First-principles data

Sr2Fe2OSe2F2 in I4/mmm, interstitial Cl / r2SCAN meta-GGA / net cell magnetic moment change ΔM for one added Cl atom 1 μ_B